| Formula | Symmetry | System | Theory | Ionisation energy [eV] |
|---|---|---|---|---|
| Li₃PS₄ | Pmn2₁, no. 31 | (110) slab | r2SCAN | 6.01 |